Calculated properties

compound & symmetry & system & theory & computed largest energy gap near the Fermi level [eV] & computed HOMO-LUMO energy gap ΔEHL [eV] \\
\hline
B4GaP4Sb & I-4, #82 & C incorporated on the P sublattice, 1 out of 16 & DFT-PBEsol & 0.823 & 0.000 \\